evGW@r2SCAN run on rhombohedral SnGe4SiN8 (R3m) finished: calculated band-gap energy = 2.76 eV